At the hybrid DFT (HSE06) level, wurtzite AlN with Mg on 4.17% of the cation sites and Ta on 2.08% of the cation sites (stress-free, one quasi-random Al45Mg2TaN48 cell, single domain) (remark: the same calculation in r2SCAN+rVV10 missed its lab check) shows a piezoelectric tensor component d33 of 6.3 pm/V, a piezoelectric tensor component d31 of -2.5 pm/V, a piezoelectric tensor component d15 of -2.7 pm/V and a piezoelectric strain coefficient d33,f of a laterally clamped film, along c of 4.68 pm/V.
According to DFT (PBEsol), (Ca, Ti)-codoped w-GaN with Ca on 4.17% and Ti on 4.17% of cation sites (unstressed single-domain crystal, disorder represented by a single Ga44Ca2Ti2N48 quasirandom cell) (remark: the same calculation in r2SCAN+rVV10 missed its lab check) has a piezoelectric tensor component d33 of 3.6 pm/V, a piezoelectric tensor component d31 of -1.7 pm/V, a piezoelectric tensor component d15 of -3.4 pm/V and a piezoelectric strain coefficient d33,f of a laterally clamped film, along c of 2.52 pm/V.
At the DFT (LDA) level, C-alloyed polar Pca2₁ ZrO2 with C on 3.12% of cation sites (cell and ions relaxed to zero stress, single Zr31CO64 SQS cell, single-domain state, 1 along the long axis, 3 along P measured from the fluorite phase) (remark: not checked against measurements) shows a piezoelectric tensor component d33 of -2.5 pm/V, a piezoelectric tensor component d31 of -0.6 pm/V, a piezoelectric tensor component d32 of -2.7 pm/V, a piezoelectric tensor component d15 of -1.7 pm/V, a piezoelectric tensor component d24 of 8.3 pm/V and a piezoelectric strain coefficient d33,f of a laterally clamped film, along c of -3.71 pm/V.
According to DFT (r2SCAN), Ga-doped polar orthorhombic HfO2 (Pca2₁) with Ga on 18.8% of cation sites and charge-compensating vacancies on 4.69% of O sites (cell and ions relaxed to zero stress, single Hf26Ga6O61 SQS cell, single-domain state, 1 along the long axis, 3 along P measured from the fluorite phase) (remark: not checked against measurements) has a piezoelectric tensor component d33 of -3.4 pm/V, a piezoelectric tensor component d31 of -3.2 pm/V, a piezoelectric tensor component d32 of -1.2 pm/V, a piezoelectric tensor component d15 of -3.0 pm/V, a piezoelectric tensor component d24 of 5.1 pm/V and a piezoelectric strain coefficient d33,f of a laterally clamped film, along c of -4.51 pm/V.
According to DFT (PBEsol), wurtzite Al0.75Sc0.25N in which Hf replaces 8.33% of the cations and C replaces 8.33% of the anions (unstressed single-domain crystal, disorder represented by a single Al32Sc12Hf4C4N44 quasirandom cell) (remark: the same calculation in r2SCAN+rVV10 missed its lab check) has a piezoelectric tensor component d33 of 25.6 pm/V, a piezoelectric tensor component d31 of -9.2 pm/V, a piezoelectric tensor component d15 of -2.2 pm/V and a piezoelectric strain coefficient d33,f of a laterally clamped film, along c of 13.82 pm/V.
At the hybrid DFT (HSE06) level, polar orthorhombic (Pca2_1) HfO2, Gd on 12.5% of cation sites, Ti on 6.25% of cation sites, compensating O vacancies on 3.12% of O sites (cell and ions relaxed to zero stress, single Hf26Gd4Ti2O62 SQS cell, single-domain state, 1 along the long axis, 3 along P measured from the fluorite phase) (remark: not checked against measurements; the polar phase is strongly distorted) shows a piezoelectric tensor component d33 of -1.0 pm/V, a piezoelectric tensor component d31 of -2.0 pm/V, a piezoelectric tensor component d32 of -0.5 pm/V, a piezoelectric tensor component d15 of 0.1 pm/V, a piezoelectric tensor component d24 of 7.4 pm/V and a piezoelectric strain coefficient d33,f of a laterally clamped film, along c of -1.63 pm/V.
At the hybrid DFT (HSE06) level, In/Ta co-substituted Pca2₁ ZrO2 (In on 12.5% of cation sites, Ta on 12.5% of cation sites) (cell and ions relaxed to zero stress, single Zr24In4Ta4O64 SQS cell, single-domain state, 1 along the long axis, 3 along P measured from the fluorite phase) (remark: not checked against measurements) shows a piezoelectric tensor component d33 of -2.5 pm/V, a piezoelectric tensor component d31 of -11.8 pm/V, a piezoelectric tensor component d32 of -1.4 pm/V, a piezoelectric tensor component d15 of -7.3 pm/V, a piezoelectric tensor component d24 of 6.1 pm/V and a piezoelectric strain coefficient d33,f of a laterally clamped film, along c of -4.98 pm/V.
At the DFT (r2SCAN) level, polar orthorhombic (Pca21) Hf0.5Zr0.5O2 with Al on 6.25% of the cation sites, compensating vacancies on 1.56% of the O sites and uncompensated vacancies on 1.56% of the O sites (stress-free, one quasi-random Hf15Zr15Al2O62 cell, single domain, axis 1 the long one and 3 along the polarization as counted from fluorite) (remark: not checked against measurements) shows a piezoelectric tensor component d33 of -1.8 pm/V, a piezoelectric tensor component d31 of -5.2 pm/V, a piezoelectric tensor component d32 of -1.5 pm/V, a piezoelectric tensor component d15 of -7.6 pm/V, a piezoelectric tensor component d24 of 12.6 pm/V and a piezoelectric strain coefficient d33,f of a laterally clamped film, along c of -3.47 pm/V.
At the r2SCAN+rVV10 level, w-ZnO with 8.33% La and 4.17% compensating vacancies on the cation sublattice (unstressed single-domain crystal, disorder represented by a single Zn42La4O48 quasirandom cell) (remark: this method missed its lab check) shows a piezoelectric tensor component d33 of 13.0 pm/V, a piezoelectric tensor component d31 of -6.1 pm/V, a piezoelectric tensor component d15 of -9.5 pm/V and a piezoelectric strain coefficient d33,f of a laterally clamped film, along c of 6.90 pm/V.
At the r2SCAN+rVV10 level, wurtzite ZnO with Al on 8.33% of the cation sites and compensating vacancies on 4.17% of the cation sites (stress-free, one quasi-random Zn42Al4O48 cell, single domain) (remark: this method missed its lab check) shows a piezoelectric tensor component d33 of 13.3 pm/V, a piezoelectric tensor component d31 of -6.4 pm/V, a piezoelectric tensor component d15 of -13.6 pm/V and a piezoelectric strain coefficient d33,f of a laterally clamped film, along c of 6.66 pm/V.
At the r2SCAN+rVV10 level, the polar o-phase of HfO2 (Pca2₁) (stress-free, single domain, axis 1 the long one and 3 along the polarization as counted from fluorite) (remark: not checked against measurements) shows a piezoelectric tensor component d33 of -2.1 pm/V, a piezoelectric tensor component d31 of -2.4 pm/V, a piezoelectric tensor component d32 of -1.8 pm/V, a piezoelectric tensor component d15 of -2.3 pm/V, a piezoelectric tensor component d24 of 6.4 pm/V and a piezoelectric strain coefficient d33,f of a laterally clamped film, along c of -3.42 pm/V.
According to r2SCAN+rVV10, gadolinium-doped wurtzite Al0.75Sc0.25N (4.17% of cation sites) (unstressed single-domain crystal, disorder represented by a single Al34Sc12Gd2N48 quasirandom cell) (remark: this method missed its lab check) has a piezoelectric tensor component d33 of 14.9 pm/V, a piezoelectric tensor component d31 of -5.7 pm/V, a piezoelectric tensor component d15 of -3.1 pm/V and a piezoelectric strain coefficient d33,f of a laterally clamped film, along c of 8.95 pm/V.
According to DFT (LDA), wurtzite Al0.83Sc0.17N with Lu on 4.17% of the cation sites (stress-free, one quasi-random Al38Sc8Lu2N48 cell, single domain) (remark: the same calculation in r2SCAN+rVV10 missed its lab check) has a piezoelectric tensor component d33 of 14.1 pm/V, a piezoelectric tensor component d31 of -5.4 pm/V, a piezoelectric tensor component d15 of -3.3 pm/V and a piezoelectric strain coefficient d33,f of a laterally clamped film, along c of 8.46 pm/V.
At the DFT (LDA) level, polar orthorhombic (Pca21) HfO2 with La on 12.5% of the cation sites, Ti on 6.25% of the cation sites and compensating vacancies on 3.12% of the O sites (stress-free, one quasi-random Hf26La4Ti2O62 cell, single domain, axis 1 the long one and 3 along the polarization as counted from fluorite) (remark: not checked against measurements; the polar phase is strongly distorted; uncertain, as one strain is very soft; functionals disagree widely) shows a piezoelectric tensor component d33 of -0.6 pm/V.
According to r2SCAN+rVV10, wurtzite ZnO with Li on 25% of the cation sites and Sc on 25% of the cation sites (stress-free, one quasi-random Zn24Li12Sc12O48 cell, single domain) (remark: this method missed its lab check; uncertain, as one strain is very soft) has a piezoelectric tensor component d33 of 1100.1 pm/V, a piezoelectric tensor component d31 of -445.1 pm/V and a piezoelectric tensor component d15 of -4.0 pm/V.
According to DFT (LDA), Zn-doped polar orthorhombic HfO2 (Pca2₁) with Zn on 9.38% of cation sites and charge-compensating vacancies on 4.69% of O sites (cell and ions relaxed to zero stress, single Hf29Zn3O61 SQS cell, single-domain state, 1 along the long axis, 3 along P measured from the fluorite phase) (remark: not checked against measurements) has a piezoelectric tensor component d33 of -2.5 pm/V, a piezoelectric tensor component d31 of 2.6 pm/V, a piezoelectric tensor component d32 of -2.7 pm/V, a piezoelectric tensor component d15 of 5.0 pm/V, a piezoelectric tensor component d24 of 14.4 pm/V and a piezoelectric strain coefficient d33,f of a laterally clamped film, along c of -2.63 pm/V.
According to DFT (LDA), polar orthorhombic (Pca21) HfO2 with Gd on 3.12% of the cation sites and F on 1.56% of the anion sites (stress-free, one quasi-random Hf31GdO63F cell, single domain, axis 1 the long one and 3 along the polarization as counted from fluorite) (remark: not checked against measurements) has a piezoelectric tensor component d33 of -2.6 pm/V, a piezoelectric tensor component d31 of -1.4 pm/V, a piezoelectric tensor component d32 of -1.8 pm/V, a piezoelectric tensor component d15 of -1.6 pm/V, a piezoelectric tensor component d24 of 7.5 pm/V and a piezoelectric strain coefficient d33,f of a laterally clamped film, along c of -3.70 pm/V.
At the DFT (r2SCAN) level, vacancy-compensated Zn-doped wurtzite AlN (Zn on 12.5% of cation sites, vacancies on 4.17% of N sites) (unstressed single-domain crystal, disorder represented by a single Al42Zn6N46 quasirandom cell) (remark: the same calculation in r2SCAN+rVV10 missed its lab check) shows a piezoelectric tensor component d33 of 5.6 pm/V, a piezoelectric tensor component d31 of -2.3 pm/V, a piezoelectric tensor component d15 of -3.0 pm/V and a piezoelectric strain coefficient d33,f of a laterally clamped film, along c of 4.22 pm/V.
At the r2SCAN+rVV10 level, polar orthorhombic (Pca2_1) HfO2, La on 6.25% of cation sites, Gd on 6.25% of cation sites, compensating O vacancies on 3.12% of O sites (cell and ions relaxed to zero stress, single Hf28La2Gd2O62 SQS cell, single-domain state, 1 along the long axis, 3 along P measured from the fluorite phase) (remark: not checked against measurements) shows a piezoelectric tensor component d33 of -1.5 pm/V, a piezoelectric tensor component d31 of 1.5 pm/V, a piezoelectric tensor component d32 of -2.6 pm/V, a piezoelectric tensor component d15 of 1.3 pm/V, a piezoelectric tensor component d24 of 12.9 pm/V and a piezoelectric strain coefficient d33,f of a laterally clamped film, along c of -2.01 pm/V.
According to DFT (r2SCAN), (In, Lu)-codoped w-AlN with In on 8.33% and Lu on 8.33% of cation sites (unstressed single-domain crystal, disorder represented by a single Al40In4Lu4N48 quasirandom cell) (remark: the same calculation in r2SCAN+rVV10 missed its lab check) has a piezoelectric tensor component d33 of 6.4 pm/V, a piezoelectric tensor component d31 of -2.7 pm/V, a piezoelectric tensor component d15 of -3.1 pm/V and a piezoelectric strain coefficient d33,f of a laterally clamped film, along c of 4.61 pm/V.
According to DFT (LDA), Sc/Ta co-substituted Pca2₁ Hf0.5Zr0.5O2 (Sc on 6.25% of cation sites, Ta on 6.25% of cation sites) (cell and ions relaxed to zero stress, single Hf14Zr14Sc2Ta2O64 SQS cell, single-domain state, 1 along the long axis, 3 along P measured from the fluorite phase) (remark: not checked against measurements) has a piezoelectric tensor component d33 of -2.8 pm/V, a piezoelectric tensor component d31 of -1.5 pm/V, a piezoelectric tensor component d32 of -2.2 pm/V, a piezoelectric tensor component d15 of -2.1 pm/V, a piezoelectric tensor component d24 of 8.1 pm/V and a piezoelectric strain coefficient d33,f of a laterally clamped film, along c of -4.10 pm/V.
According to hybrid DFT (HSE06), wurtzite AlN with Sr on 8.33% of the cation sites and Ge on 8.33% of the cation sites (stress-free, one quasi-random Al40Sr4Ge4N48 cell, single domain) (remark: the same calculation in r2SCAN+rVV10 missed its lab check) has a piezoelectric tensor component d33 of 5.5 pm/V, a piezoelectric tensor component d31 of -2.3 pm/V, a piezoelectric tensor component d15 of -4.0 pm/V and a piezoelectric strain coefficient d33,f of a laterally clamped film, along c of 4.00 pm/V.
At the DFT (r2SCAN) level, La/Ta co-substituted Pca2₁ ZrO2 (La on 3.12% of cation sites, Ta on 3.12% of cation sites) (cell and ions relaxed to zero stress, single Zr30LaTaO64 SQS cell, single-domain state, 1 along the long axis, 3 along P measured from the fluorite phase) (remark: not checked against measurements) shows a piezoelectric tensor component d33 of -2.2 pm/V, a piezoelectric tensor component d31 of -5.2 pm/V, a piezoelectric tensor component d32 of -2.5 pm/V, a piezoelectric tensor component d15 of -4.1 pm/V, a piezoelectric tensor component d24 of 9.2 pm/V and a piezoelectric strain coefficient d33,f of a laterally clamped film, along c of -4.46 pm/V.
According to r2SCAN+rVV10, vacancy-compensated Zn-doped wurtzite GaN (Zn on 18.8% of cation sites, vacancies on 6.25% of N sites) (unstressed single-domain crystal, disorder represented by a single Ga39Zn9N45 quasirandom cell) (remark: this method missed its lab check) has a piezoelectric tensor component d33 of 3.8 pm/V, a piezoelectric tensor component d31 of -2.0 pm/V, a piezoelectric tensor component d15 of -4.0 pm/V and a piezoelectric strain coefficient d33,f of a laterally clamped film, along c of 2.69 pm/V.